Crystal, Symmetry, Case, Theory, Remark, Result
Zn substituting for Al at the (211) twin boundary in θ-CuAl2, -, one solute atom per 0.74 nm², r2SCAN meta-GGA, not checked against measurements, Rice-Wang change in the work of separation per solute atom (negative if embrittling) (solute at its most stable site on either fracture surface) -0.19 eV; change in the work of separation per area (solute at its most stable site on either fracture surface) -0.04 J/m²; free-surface segregation energy from a substitutional site in bulk CuAl2 (negative if bound) (solute at its most stable site on either fracture surface) -0.43 eV
(101)-oriented alpha-cristobalite SiO2 with 4.9 Q3 Si-OH surface sites per nm², -, "band of the symmetric Si-C stretch of CH3 bonded to Si (mixed with the symmetric Si-O stretch of O bonded to two Si; one mode per cell) at the reacting site before the step O-SiMe3* + SiCl4 → O-SiCl3* + SiMe3Cl (earlier: SiMe3(NMe2) binds at O-H and loses NMe2 as HNMe2), cell area 1.6 nm²", rev-vdW-DF2, "such values missed their lab check in r2SCAN+rVV10; less sure, as it couples to atoms that were held", harmonic wavenumber 579 cm-1
wurtzite AlN, P63mc, "B on Al's site next to Mg on Al's site, charge 0, spin 1/2, about Cs symmetry", PBEsol on HSE06 geometries, -, net spin on all the Al atoms 0.02 electrons; net spin on all the B atoms 0.00 electrons; net spin on all the Mg atoms 0.00 electrons; net spin on all the N atoms 0.97 electrons
monoclinic HfO2, "P2_1/c, monoclinic", "Sn substituting for Hf next to Sr substituting for Hf, charge -2, atom: Sn with 6 O at 1.95 to 2.15 Å, part of the defect", r2SCAN ΔSCF, "such values missed their lab check, which had only other elements", core-level Sn 3d binding-energy shift (relative to Sn on Hf's site at charge 0) -0.53 eV; initial-state part of the Sn 3d shift (relative to Sn on Hf's site at charge 0) -0.57 eV; final-state (screening) part of the Sn 3d shift (relative to Sn on Hf's site at charge 0) 0.04 eV